Within phonons at Γ and the response to a field (r2SCAN+rVV10), ullmannite-type BiIrS is found to have a static relative permittivity supplied to AMSET of 25.6 and an effective polar optical phonon energy of 20 meV.
Ag1 Al1 Mg2 Te4 (I-42m) was studied in phonons at Γ and the response to a field (r2SCAN+rVV10), where its static relative permittivity supplied to AMSET equals 8.1 and its effective polar optical phonon energy equals 32 meV.
Within phonons at Γ and the response to a field (r2SCAN+rVV10), BiScSe3 (P21/m) is found to have a static relative permittivity supplied to AMSET of 30.9 and an effective polar optical phonon energy of 22 meV.
Cu2WO4 (P-1) was studied in phonons at Γ and the response to a field (r2SCAN), where its static relative permittivity supplied to AMSET equals 11.7 and its effective polar optical phonon energy equals 35 meV.
Within phonons at Γ and the response to a field (r2SCAN+rVV10), Au1 K1 Se2 (P4/mbm) is found to have a static relative permittivity supplied to AMSET of 9.9 and an effective polar optical phonon energy of 18 meV.
Ga4 Ge1 Sb2 Se1 (I-42m) was studied in phonons at Γ and the response to a field (r2SCAN+rVV10), where its static relative permittivity supplied to AMSET equals 17.2 and its effective polar optical phonon energy equals 25 meV.
Within phonons at Γ and the response to a field (r2SCAN), O6 Sc2 U1 (P42/mnm) is found to have a static relative permittivity supplied to AMSET of 18.6 and an effective polar optical phonon energy of 81 meV.
Within phonons at Γ and the response to a field (r2SCAN+rVV10), barium digermanate (Cmce) is found to have a static relative permittivity supplied to AMSET of 12.9 and an effective polar optical phonon energy of 54 meV.
Within phonons at Γ and the response to a field (r2SCAN+rVV10), Rb6AlSb3 (P21/m) (temperature: 300, carriers: electrons, doping: 19) is found to have a static relative permittivity supplied to AMSET of 10.9 and an effective polar optical phonon energy of 12 meV.
Within phonons at Γ and the response to a field (r2SCAN), Ag2 Ge1 Mg1 S4 (Pc) (temperature: 600, bands: hse06, carriers: electrons, doping: 19) is found to have a static relative permittivity supplied to AMSET of 8.0 and an effective polar optical phonon energy of 34 meV.
Within phonons at Γ and the response to a field (r2SCAN+rVV10), F6 Pd1 Zn1 (R-3) is found to have a static relative permittivity supplied to AMSET of 6.3 and an effective polar optical phonon energy of 45 meV.
Within phonons at Γ and the response to a field (r2SCAN+rVV10), S2 Se1 Y2 (Immm) is found to have a static relative permittivity supplied to AMSET of 13.1 and an effective polar optical phonon energy of 36 meV.
NbSe2Cl2 (P-1) was studied in phonons at Γ and the response to a field (r2SCAN+rVV10), where its static relative permittivity supplied to AMSET equals 7.0 and its effective polar optical phonon energy equals 31 meV.
Within phonons at Γ and the response to a field (r2SCAN+rVV10), wurtzite cadmium telluride is found to have a static relative permittivity supplied to AMSET of 10.1 and an effective polar optical phonon energy of 21 meV.
Within phonons at Γ and the response to a field (r2SCAN+rVV10), F1 Na3 Te1 (Pm-3m) (temperature: 900, bands: hse06, carriers: holes, doping: 19) is found to have a static relative permittivity supplied to AMSET of 8.8 and an effective polar optical phonon energy of 30 meV.
half-Heusler LiGaSi was studied in phonons at Γ and the response to a field (r2SCAN), where its static relative permittivity supplied to AMSET equals 20.4 and its effective polar optical phonon energy equals 48 meV.
Within phonons at Γ and the response to a field (r2SCAN+rVV10), ottemannite tin sesquisulfide (Pnma) (temperature: 600, carriers: holes, doping: 19) is found to have a static relative permittivity supplied to AMSET of 19.0 and an effective polar optical phonon energy of 25 meV.
HgBeS2 (I-42d) was studied in phonons at Γ and the response to a field (r2SCAN), where its static relative permittivity supplied to AMSET equals 14.9 and its effective polar optical phonon energy equals 24 meV.
ordered Mg0.25Cd0.5Zn0.25Te (I-4) was studied in phonons at Γ and the response to a field (r2SCAN+rVV10), where its static relative permittivity supplied to AMSET equals 9.5 and its effective polar optical phonon energy equals 23 meV.
Within phonons at Γ and the response to a field (r2SCAN+rVV10), Ag1 I4 K5 (I4/mmm) is found to have a static relative permittivity supplied to AMSET of 5.3 and an effective polar optical phonon energy of 16 meV.
Within phonons at Γ and the response to a field (r2SCAN+rVV10), Se4 Si1 Zn2 (I-4) (temperature: 600, bands: hse06, carriers: holes, doping: 19) is found to have a static relative permittivity supplied to AMSET of 9.4 and an effective polar optical phonon energy of 29 meV.
Within phonons at Γ and the response to a field (r2SCAN), Cd2 Mg1 S1 Se2 (Cmc21) is found to have a static relative permittivity supplied to AMSET of 8.5 and an effective polar optical phonon energy of 30 meV.
sulvanite-type Cu3VTe4 (P-43m) was studied in phonons at Γ and the response to a field (r2SCAN+rVV10), where its static relative permittivity supplied to AMSET equals 11.4 and its effective polar optical phonon energy equals 13 meV.
K2TiO3 (Cmcm) was studied in phonons at Γ and the response to a field (r2SCAN+U), where its static relative permittivity supplied to AMSET equals 13.7 and its effective polar optical phonon energy equals 40 meV.